- Cs4AuBr2Cl (No. 10): r2SCAN+rVV10 m_e* 0.71 m_0
- α-Mg3N2: r²SCAN m_e* 0.22 m_0
- TlCdBr3 (No. 62): r2SCAN+rVV10 m_e* 0.68 m_0
- C29H20CoN2O3P (No. 5): r2SCAN+rVV10 m_e* 17.00 m_0
- CsEuI3 (No. 127): r2SCAN+rVV10 m_e* 0.63 m_0
- InBr3 (R-3): r2SCAN+rVV10 m_e* 0.43 m_0
- Na4Au2SbP (No. 38): r²SCAN m_e* 0.19 m_0
- C12H18O4 (No. 9): r2SCAN+rVV10 m_e* 19.00 m_0
- KCuPuTe3 (Cmcm): r2SCAN+rVV10 m_e* 6.70 m_0
- Cs3Rb2InCl6 (No. 12): r2SCAN+rVV10 m_e* 0.79 m_0
- LaAl2B28 (P1): r²SCAN m_e* 0.73 m_0
- C16H15NO8 (P-1): r2SCAN+rVV10 m_e* 3.00 m_0
- AgAlSiS4 (No. 82): r²SCAN m_e* 0.44 m_0
- LaZrSbO6 (No. 163): r²SCAN m_e* 0.99 m_0
- C2H6BaN8O4 (No. 15): r2SCAN+rVV10 m_e* 4.80 m_0
- Kurrol's salt KPO3: r²SCAN m_e* 0.56 m_0